Computed values

gas-phase reaction MoOCl4 + Si(OH)(CH3)(OSiH3)2 → MoO(OSi(CH3)(OSiH3)2)Cl3 + HCl, second reactant: a molecular model of a silanol beside a methyl; surface modeled: a low-k organosilicate by transition-state theory with Eckart tunneling on PBE0-D3(BJ)//ωB97X-D3(BJ) (remark: not checked against measurements) => log10 rate constant (cm3 molecule-1 s-1, 100 °C, high-P limit) -16.5, log10 rate constant (cm3 molecule-1 s-1, 200 °C, high-P limit) -16.6, log10 rate constant (cm3 molecule-1 s-1, 300 °C, high-P limit) -16.6, log10 rate constant (cm3 molecule-1 s-1, 400 °C, high-P limit) -16.6
gas-phase reaction SnMe3I → SnMe2I + Me by CCSD(T)//PBE0-D3(BJ) => bond-breaking enthalpy at 298 K 286.7 kJ mol⁻¹
SiH₂I₂/Ru(0001), clean surface, coverage 0.99 per nm², reacted: split into Si (on Ru), 2 × H (on Ru) and 2 × I (on Ru), 2 Si-H and 2 I-Si bonds opened by rev-vdW-DF2 (remark: the same calculation in r2SCAN+rVV10 missed its lab check) => reactive adsorption energy relative to the gas-phase molecule (negative = exothermic) -5.82 eV
Li₂RhAl (space group F4̄3m, cubic), orientation-averaged, single crystal, diffuse surface scattering (p = 0) by r2SCAN + spin-orbit coupling + a Boltzmann size-effect model (remark: not checked against measurements; its bulk resistivity comes from a calculation that missed its lab check) => ρ_film (5 nm, 295 K) 16.4 μΩ-cm, ρ_film (10 nm, 295 K) 12.1 μΩ-cm, ρ_film (20 nm, 295 K) 9.75 μΩ-cm, ρ_film (50 nm, 295 K) 8.35 μΩ-cm
MoO(CH₃)F₃ + H → MoOF₃ + CH₄ reaction with all species adsorbed on Mo(110) by harmonic transition-state theory on optB88-vdW//rev-vdW-DF2 (remark: the same calculation in rev-vdW-DF2 missed its lab check on barriers; only an estimate, as no saddle converged) => log10 of the forward reaction rate per site in s⁻¹ at unit coverages and 200 °C 1.1, log10 of the forward reaction rate per site in s⁻¹ at unit coverages and 300 °C 3.5, log10 of the forward reaction rate per site in s⁻¹ at unit coverages and 400 °C 5.2, log10 of the reverse rate coefficient in s⁻¹ per surface site at 300 °C, for unit coverages of the reacting species 0.5
OH-terminated α-cristobalite SiO₂(101) (4.9 single silanols/nm²), etch step (*O)3Si(OH) + SF4(g) → (*O)3SiF + SF3(OH)(g) (SF4 replacing OH), 1.63 nm² supercell by r2SCAN+rVV10 => zero-point energy correction to the activation barrier, relative to the adsorbed state 0.01 eV, difference in zero-point vibrational energy between the transition state and the separated reactants 0.03 eV, ΔZPE of adsorption before reaction 0.01 eV, zero-point contribution to the reaction energy with reactants and products both at infinite separation 0.02 eV
cubic In₂O₃, N(O)-N(O) pair, charge +3, spin 1/2, about C1 symmetry, nucleus: In with 5 O at 2.09 to 2.20 Å and 1 N at 2.45 Å, 2.45 Å from the atom with the most spin by r2SCAN on HSE06 geometries (remark: the isotropic part lacks core polarization) => ¹¹⁵In isotropic hyperfine constant 109 MHz, ¹¹⁵In dipolar hyperfine coupling T (A∥ = A_iso + 2T) 17.0 MHz
reactant-complex minimum on the gas-phase potential energy surface for the protolysis Al(CH₃)₃ + CH₃CH(CH₃)OH → Al(CH₃CH(CH₃)O)(CH₃)₂ + CH₄, spin multiplicity 1 by r2SCAN-D4//ωB97X-D3(BJ) (remark: not checked against measurements) => ΔH_298 with respect to the isolated reactants -87.5 kJ mol⁻¹
CH₃C/Ni(111), supercell area of 0.85 nm² by optB88-vdW//rev-vdW-DF2 (remark: not checked against measurements; a forced packing, past saturation) => adlayer formation energy per adsorbate at 11.8/nm², with gaseous CH₄ and H₂ as reference states 2.31 eV, adlayer formation energy per adsorbate at 13.0/nm², with gaseous CH₄ and H₂ as reference states 2.89 eV
zinc-blende BAs, W(B) center, -1 charge state, W relaxes to an interstitial-like position next to the vacated site by hybrid DFT (HSE06) (remark: rough, as its electronic state depends on the k-points; rough, as it relaxed to another structure than r2SCAN's; that move may be an artifact of one k-point) => distance r(W–As) to the 7th nearest As (counting atoms neighbouring W or its site before relaxation) 4.10 Å, W–As bond-stretching force constant (7th closest As atom among the neighbours of W and of its original site) 0.8 eV/Å²
molecular H₂ at an interstitial site in a-Ga-Zn-O (Ga:Zn atomic ratio 5:1), averaged over sites bordering voids, Fermi level at the bottom of the conduction band, H₂ gas as reference by HSE06 (relaxed in HSE06) (remark: a learned potential made the glass; not checked against measurements) => E_f(intact H₂, q = 0) 0.30 eV
substitutional Ge at the Sc site 4.9 Å below the Al/Sc-terminated Al₃Sc(111) surface by RPBE on rescaled rev-vdW-DF2 geometries (remark: the same calculation in rev-vdW-DF2 missed its lab check on pure metals) => Ge-for-Sc substitution energy vs. solid germanium and scandium 2.83 eV
gas-phase dissociative electron attachment e⁻ + Zr(NEt2)2 → Zr(NEt2) + NEt2⁻ by PBE0-D3(BJ)//ωB97X-D3(BJ) (remark: not checked against measurements; a ground state's spin is unsure) => thermodynamic threshold (T = 0 K) 3.30 eV
gaseous W(CO)3⁺, doublet, cation of: tricarbonyltungsten by PBE0-D3(BJ)//ωB97X-D3(BJ) => ΔE_elec (quartet − doublet) 0.34 eV
rutile SnO₂ (space group P4₂/mnm, tetragonal), F(O)-Vac(O) pair, charge +1, atom: F with 3 Sn at 2.07 to 2.27 Å, part of the defect by DFT (r2SCAN) => F Bader charge q (ground state) -0.79 e
the Σ5 (001) twist grain boundary in rock-salt ZrN by DFT (r2SCAN) => smallest distance between two N atoms 2.89 Å, shortest N–Zr interatomic distance 2.09 Å, smallest distance between two Zr atoms 3.00 Å
trigonal YOF, Mo(Y) center by G0W0@r2SCAN + r2SCAN relaxation energies (remark: less sure for a partly filled d or f shell; the host's gap may be too narrow; not converged with the cell's size; not checked against measurements) => (+3/+2) triple donor level above the valence band 2.21 eV
gas-phase ion-pair dissociation e⁻ + BOI → BO⁻ + I⁺ + e⁻ by r2SCAN-D4//ωB97X-D3(BJ) (remark: not checked against measurements) => thermodynamic threshold (T = 0 K) 11.61 eV
polar orthorhombic (Pca21) ZrO2 with S on 3.12% of the anion sites, Zr₃₂O₆₂S₂ cell at its equilibrium lattice parameters by r2SCAN+rVV10 => mean BEC of Zr 5.37 e, mean BEC of O -2.71 e, mean BEC of S -2.00 e
ordered Hf₀.₅Zr₀.₅O₂ (space group Pc, monoclinic), Nᵢ center, polar orthorhombic phase, Hf and Zr in alternate (001) planes, charge 0, spin 1/2, about C1 symmetry, nucleus: Zr with 7 O at 2.03 to 2.27 Å, 4.58 Å from the atom with the most spin by PBEsol on HSE06 geometries (remark: the isotropic part lacks core polarization) => ⁹¹Zr anisotropic hyperfine coupling constant b (A∥ = a + 2b) -0.84 MHz
elementary step CH₂NCH* + * → CH₂N* + CH* on tetragonal WSi₂(112) with Si termination by rev-vdW-DF2 (remark: this method missed its lab check; the barrier may be too low, as DFT didn't follow the whole path) => Ea from the adsorbed reactant 1.47 eV
In-Ga-Zn oxide (amorphous, 4:2:3 metal atomic ratio), Zn atom (bonded to 5 O; 3.65 Å from the defect) at interstitial H (charge -1; as H on metal; nearest metals In at 1.8 Å, Zn at 1.8 Å, Ga at 2.8 Å, In at 2.9 Å and Zn at 3.0 Å) by DFT (r2SCAN) (remark: not checked against measurements; a learned potential made the glass; usually not the lowest form at this charge; without the cell's charged background, about 0.2 eV higher per unit of positive charge; with the core hole its sign may differ) => initial-state Zn 1s core-level shift (CLS) from the mean Zn binding energy in the defect-free film 0.36 eV, initial-state ΔBE(Zn 1s) vs. the same atom without the defect -0.03 eV
clean (111) surface of iridium, C atom (bonded to 2 H, C and Al, and to Ir of the surface) of intact adsorbed AlEt3, adsorbed at a surface density of 0.98 × 10¹⁴ per cm² by RPBE ΔSCF on r2SCAN+rVV10 geometries (remark: not checked against measurements; partly dissociated, with a bond stretched by over 18%) => core-level C 1s binding-energy shift (relative to C bonded to 2 H, C and Al in gaseous AlEt3, after adding the adsorbate-free surface's work function) 0.05 eV
monoclinic ZrO2 (space group P21/c), S on O's site, on the O site with 3 Zr neighbours at a mean 2.09 Å, net spin 0 μB at charge +6 and 1 μB at charge +5, in a metastable form at charge +6 by DFT (r2SCAN) (remark: it has rearranged away from the named sites; one charge is never the lowest (negative U); an unsure charge correction; one vibration describes it poorly; such values missed their lab check) => effective phonon frequency ħΩ for charge state +6 in the +6/+5 configuration coordinate diagram 37 meV, Huang–Rhys factor for lattice relaxation after the charge-state change +6 → +5, evaluated in charge state +5 52, effective phonon frequency ħΩ for charge state +5 in the +6/+5 configuration coordinate diagram 40 meV
gaseous Ru(OMe), name: methoxoruthenium by ωB97X-D3(BJ) => Ru-O internuclear distance 1.888 Å
amorphous InGaZnO4, Ga atom (bonded to 5 O at 1.85 to 2.12 Å), defect-free, quenched sample 3 by HSE06 on r2SCAN geometries (remark: such values missed their lab check; a learned potential made the glass) => ⁷¹Ga C_Q 17.3 MHz
Al(CH₃)ClF* → Al(CH₃)F* + Cl* on the Al-terminated Al₃Ta(110) surface by rev-vdW-DF2 (remark: this method puts whole depositions too far uphill) => reaction energy for separately adsorbed reactants and products 0.50 eV
beta-Si3N4 (space group P63/m), N on Si's site, net spin 0 μB at charge -1 and 1 μB at charge -2 by hybrid DFT (HSE06) => (-1/-2) double acceptor level above the valence band 3.00 eV, (-1/-2) double acceptor level below the conduction band 2.76 eV
gas-phase DEA reaction ReO₂ + e⁻ → ReO + O⁻ by ωB97M-V//ωB97X-D3(BJ) (remark: not checked against measurements; a ground state's spin is unsure; lacks the spin-orbit correction) => thermodynamic threshold (T = 0 K) 5.16 eV
gas-phase ion-pair formation e⁻ + Pd(hfac)2 → Pd(hfac)⁺ + hfac⁻ + e⁻, hfac: hexafluoroacetylacetonato by PBE0-D3(BJ)//ωB97X-D3(BJ) (remark: not checked against measurements) => thermodynamic threshold (T = 0 K) 8.20 eV
Zr3Al (space group Pm-3m), interstitial Cl by PBEsol + defect scattering theory (remark: not checked against measurements) => specific residual resistivity (dilute limit) 33.2 μΩ cm per at.%
Cu (space group Fm3̄m, cubic), Ru substituting for Cu at the unstable stacking fault for 1/2[11̄0] slip on (110) by DFT (r2SCAN) (remark: not checked against measurements) => ΔE_seg (site adjacent to the fault plane, nearest position, negative = segregation favored) 0.227 eV, E_seg at the most stable site near the fault, negative for binding 0.015 eV